DFT results

At the r2SCAN+rVV10 level, C6H15Cl2N (#2) shows an electron density-of-states effective mass of 7.7 m_e, a CB effective density of states at room temperature of 5.3e+20 cm⁻³, an energy distance from the lowest conduction band to the next of 0.97 eV, an effective hole mass of 2.9 m_e, a hole density-of-states effective mass of 6.7 m_e and an effective DOS Nv (T = 300 K) of 4.3e+20 cm⁻³.
According to r2SCAN+rVV10, ThCl4 (#141) has an electron density-of-states effective mass of 26 m_e, a CB effective density of states at room temperature of 3.3e+21 cm⁻³, an energy distance from the lowest conduction band to the next of 0.00 eV, an effective hole mass of 1.1 m_e, a hole density-of-states effective mass of 1.4 m_e and an effective DOS Nv (T = 300 K) of 4.1e+19 cm⁻³.
According to r²SCAN, BiYbO4 (#13) has an electron density-of-states effective mass of 0.33 m_e, a CB effective density of states at room temperature of 4.7e+18 cm⁻³, a gap to the next-higher conduction band in the same spin channel of 0.21 eV, an effective hole mass of 4.9 m_e, a hole density-of-states effective mass of 7.8 m_e and an effective DOS Nv (T = 300 K) of 5.5e+20 cm⁻³.
At the r2SCAN+rVV10 level, C22H32CdN12O10 (#2) shows an electron density-of-states effective mass of 19 m_e, a CB effective density of states at room temperature of 2e+21 cm⁻³, an energy distance from the lowest conduction band to the next of 0.59 eV, an effective hole mass of 12 m_e, a hole density-of-states effective mass of 7.7 m_e and an effective DOS Nv (T = 300 K) of 5.4e+20 cm⁻³.
According to r2SCAN+rVV10, RbNdHgTe3 (Cmcm) has an electron density-of-states effective mass of 0.26 m_e, a CB effective density of states at room temperature of 3.3e+18 cm⁻³, an energy distance from the lowest conduction band to the next of 0.54 eV, an effective hole mass of 0.44 m_e, a hole density-of-states effective mass of 0.66 m_e and an effective DOS Nv (T = 300 K) of 1.3e+19 cm⁻³.
At the r²SCAN level, Ag2RaSiS4 (#23) shows an electron density-of-states effective mass of 0.29 m_e, a CB effective density of states at room temperature of 4e+18 cm⁻³, an energy distance from the lowest conduction band to the next of 1.56 eV, an effective hole mass of 0.50 m_e, a hole density-of-states effective mass of 0.49 m_e and an effective DOS Nv (T = 300 K) of 8.7e+18 cm⁻³.
According to r²SCAN, RbCrSe2O8 (#147) has an electron density-of-states effective mass of 10 m_e, a CB effective density of states at room temperature of 8.5e+20 cm⁻³, a gap to the next-higher conduction band in the same spin channel of 0.01 eV, an effective hole mass of 20 m_e, a hole density-of-states effective mass of 13 m_e and an effective DOS Nv (T = 300 K) of 1.2e+21 cm⁻³.
At the r²SCAN level, V3Zr2NaO12 (#167) shows an electron density-of-states effective mass of 8.6 m_e, a CB effective density of states at room temperature of 6.4e+20 cm⁻³, an energy distance from the lowest conduction band to the next of 0.00 eV, an effective hole mass of 2.4 m_e, a hole density-of-states effective mass of 2.7 m_e and an effective DOS Nv (T = 300 K) of 1.1e+20 cm⁻³.
At the r2SCAN+U+rVV10 level, CoK2Cl4 (#11) shows an electron density-of-states effective mass of 17 m_e, a CB effective density of states at room temperature of 1.7e+21 cm⁻³, a gap to the next-higher conduction band in the same spin channel of 0.00 eV, an effective hole mass of 11 m_e, a hole density-of-states effective mass of 10 m_e and an effective DOS Nv (T = 300 K) of 8e+20 cm⁻³.
At the r2SCAN+U level, V3TiNa3O8 (#12) shows an electron density-of-states effective mass of 1.7 m_e, a CB effective density of states at room temperature of 5.6e+19 cm⁻³, a gap to the next-higher conduction band in the same spin channel of 0.42 eV, an energy of the opposite-spin conduction band minimum above the CBM of 0.08 eV, an effective hole mass of 2.9 m_e and a hole density-of-states effective mass of 2.4 m_e.
At the r2SCAN+U level, TiMn3MgO8 (#12) shows an electron density-of-states effective mass of 6.7 m_e, a CB effective density of states at room temperature of 4.3e+20 cm⁻³, a gap to the next-higher conduction band in the same spin channel of 0.00 eV, an effective hole mass of 3.1 m_e, a hole density-of-states effective mass of 7.2 m_e and an effective DOS Nv (T = 300 K) of 4.8e+20 cm⁻³.
According to r2SCAN+rVV10, C6H9N5Pd (#2) has an electron density-of-states effective mass of 6.5 m_e, a CB effective density of states at room temperature of 4.2e+20 cm⁻³, an energy distance from the lowest conduction band to the next of 0.19 eV, an effective hole mass of 4.7 m_e, a hole density-of-states effective mass of 8.3 m_e and an effective DOS Nv (T = 300 K) of 6e+20 cm⁻³.
At the r2SCAN+rVV10 level, InTlRb2Br4 (#10) shows an electron density-of-states effective mass of 0.46 m_e, a CB effective density of states at room temperature of 7.8e+18 cm⁻³, an energy distance from the lowest conduction band to the next of 0.67 eV, an effective hole mass of 4.8 m_e, a hole density-of-states effective mass of 9.0 m_e and an effective DOS Nv (T = 300 K) of 6.8e+20 cm⁻³.
At the r²SCAN level, K3LiP2O7 (C2221) shows an electron density-of-states effective mass of 0.52 m_e, a CB effective density of states at room temperature of 9.4e+18 cm⁻³, an energy distance from the lowest conduction band to the next of 0.78 eV, an effective hole mass of 13 m_e, a hole density-of-states effective mass of 13 m_e and an effective DOS Nv (T = 300 K) of 1.2e+21 cm⁻³.
At the r2SCAN+rVV10 level, 2H-NbS2 shows an electron density-of-states effective mass of 6.0 m_e, a CB effective density of states at room temperature of 3.7e+20 cm⁻³, a gap to the next-higher conduction band in the same spin channel of 0.00 eV, an effective hole mass of 2.8 m_e, a hole density-of-states effective mass of 5.0 m_e and an effective DOS Nv (T = 300 K) of 2.8e+20 cm⁻³.
At the r²SCAN level, Ru3Ba6O12Cl2 (#164) shows an electron density-of-states effective mass of 8.4 m_e, a CB effective density of states at room temperature of 6.1e+20 cm⁻³, a gap to the next-higher conduction band in the same spin channel of 0.02 eV, an effective hole mass of 29 m_e, a hole density-of-states effective mass of 9.4 m_e and an effective DOS Nv (T = 300 K) of 7.2e+20 cm⁻³.
According to r²SCAN, HfAg2CsF8 (#12) has an electron density-of-states effective mass of 6.7 m_e, a CB effective density of states at room temperature of 4.4e+20 cm⁻³, a gap to the next-higher conduction band in the same spin channel of 3.31 eV, an energy of the opposite-spin conduction band minimum above the CBM of 3.27 eV, an effective hole mass of 10 m_e and a hole density-of-states effective mass of 5.4 m_e.
At the r²SCAN level, V9Se8 (#1) shows an electron density-of-states effective mass of 7.2 m_e, a CB effective density of states at room temperature of 4.8e+20 cm⁻³, a gap to the next-higher conduction band in the same spin channel of 0.00 eV, an effective hole mass of 3.2 m_e, a hole density-of-states effective mass of 4.8 m_e and an effective DOS Nv (T = 300 K) of 2.6e+20 cm⁻³.
At the r²SCAN level, Cu2Y2O5 (#62) shows an electron density-of-states effective mass of 6.6 m_e, a CB effective density of states at room temperature of 4.3e+20 cm⁻³, a gap to the next-higher conduction band in the same spin channel of 0.00 eV, an effective hole mass of 6.1 m_e, a hole density-of-states effective mass of 8.0 m_e and an effective DOS Nv (T = 300 K) of 5.7e+20 cm⁻³.
At the r²SCAN level, Na2Cu7O14Se4Cl4 (#2) shows an electron density-of-states effective mass of 9.5 m_e, a CB effective density of states at room temperature of 7.4e+20 cm⁻³, a gap to the next-higher conduction band in the same spin channel of 0.11 eV, an energy of the opposite-spin conduction band minimum above the CBM of 0.12 eV, an effective hole mass of 10 m_e and a hole density-of-states effective mass of 4.7 m_e.
At the r2SCAN+U level, CaVB2O6 (#2) shows an electron density-of-states effective mass of 3.6 m_e, a CB effective density of states at room temperature of 1.7e+20 cm⁻³, a gap to the next-higher conduction band in the same spin channel of 0.00 eV, an energy of the opposite-spin conduction band minimum above the CBM of 0.81 eV, an effective hole mass of 3.6 m_e and a hole density-of-states effective mass of 3.4 m_e.
According to r²SCAN, Mo2UNa2O10 (#19) has an electron density-of-states effective mass of 32 m_e, a CB effective density of states at room temperature of 4.4e+21 cm⁻³, an energy distance from the lowest conduction band to the next of 0.00 eV, an effective hole mass of 4.5 m_e, a hole density-of-states effective mass of 7.1 m_e and an effective DOS Nv (T = 300 K) of 4.7e+20 cm⁻³.
At the r²SCAN level, Ca4PNBr2 (#10) shows an electron density-of-states effective mass of 0.66 m_e, a CB effective density of states at room temperature of 1.3e+19 cm⁻³, an energy distance from the lowest conduction band to the next of 0.67 eV, an effective hole mass of 1.2 m_e, a hole density-of-states effective mass of 3.7 m_e and an effective DOS Nv (T = 300 K) of 1.8e+20 cm⁻³.
According to r²SCAN, MnNd4OSe6 (#186) has an electron density-of-states effective mass of 3.1 m_e, a CB effective density of states at room temperature of 1.4e+20 cm⁻³, a gap to the next-higher conduction band in the same spin channel of 0.05 eV, an effective hole mass of 1.6 m_e, a hole density-of-states effective mass of 3.1 m_e and an effective DOS Nv (T = 300 K) of 1.4e+20 cm⁻³.